First-principles data

[PET-OMat-S (machine-learned potential)] U2Pd2Sn (P4/mbm), (100) surface, 3.7 Å film: surface formation energy = 1.22 J/m^2
[HSE] CoCu3Al4 (P4/mmm), (110) surface, 4.1 Å film (remark: doubtful: it includes the strain energy of another functional's geometry): surface formation energy = 1.19 J/m^2
[r²SCAN] MgCs2Br4(100) (I4/mmm), 13.4 Å thick film: surface formation energy = 0.18 J/m^2
[GGA-PBEsol] In3Te2(11-20) (R-3m), 6.5 Å thick film: surface formation energy = 0.35 J/m^2
[GGA-PBEsol] Zn2Rh2Ba(100) (I4/mmm), 4.5 Å thick film: surface formation energy = 1.01 J/m^2
[SevenNet-l3i5 (machine-learned potential)] In2BSb3(100) (I-4m2), 6.4 Å thick film: surface formation energy = 0.34 J/m^2
[r²SCAN] SnAuCu(110) (F-43m), 6.4 Å thick film: surface formation energy = 0.84 J/m^2
[rev-vdW-DF2] ZnLa2Ca(110) (P4mm), 5.2 Å thick film (remark: doubtful: it includes the strain energy of another functional's geometry): surface formation energy = 0.77 J/m^2
[rVV10] RuSr2H6(111) (Fm-3m), 13.0 Å thick film (remark: doubtful: it includes the strain energy of another functional's geometry): surface formation energy = 0.63 J/m^2
[r²SCAN] HfSc2Mg(110) (P4/mmm), 11.3 Å thick film: surface formation energy = 1.32 J/m^2
[HSE] Rb3HCl2 (P-3m1), (10-10) surface, 11.7 Å film: surface formation energy = 0.28 J/m^2
[WC] Pt2MgSi2(010) (C2/m), 10.3 Å thick film (remark: doubtful: it includes the strain energy of another functional's geometry): surface formation energy = 2.17 J/m^2
[r²SCAN] AlSc6N7(001) (C2/m), 13.8 Å thick film: surface formation energy = 2.00 J/m^2
[r2SCAN+D3(BJ)-ATM] AlV2C(11-20) (R3m), 7.2 Å thick film: surface formation energy = 3.25 J/m^2
[GGA-PBEsol] Ni4PtFe4Mn(110) (P4mm), 5.4 Å thick film: surface formation energy = 2.51 J/m^2
[GGA-PBEsol] IrV8(100) (I4/mmm), 13.3 Å thick film: surface formation energy = 3.23 J/m^2
[HISS] Co2LuGe2(100) (I4/mmm), 3.9 Å thick film (remark: doubtful: it includes the strain energy of another functional's geometry): surface formation energy = 2.06 J/m^2
[HSE03] TaHf2Ge6(001) (C222), 20.7 Å thick film (remark: doubtful: it includes the strain energy of another functional's geometry): surface formation energy = 1.73 J/m^2
[LAK] Pb3S2Se(100) (Immm), 6.3 Å thick film (remark: doubtful: it includes the strain energy of another functional's geometry): surface formation energy = 0.62 J/m^2
[r²SCAN] Zr3O2 (R-3c), (10-11) surface, 6.9 Å film: surface formation energy = 1.77 J/m^2
[GGA-PBEsol] In2Ti2N(11-20) (R-3m), 10.9 Å thick film: surface formation energy = 1.46 J/m^2
[HSE] InLa2Ge(010) (Amm2), 13.9 Å thick film (remark: doubtful: it includes the strain energy of another functional's geometry): surface formation energy = 1.08 J/m^2
[HSE] LiI (Fm-3m), (110) surface, 10.5 Å film: surface formation energy = 0.19 J/m^2
[optPBE-vdW] MnTi4Zr(110) (C2/m), 7.8 Å thick film (remark: doubtful: it includes the strain energy of another functional's geometry): surface formation energy = 1.70 J/m^2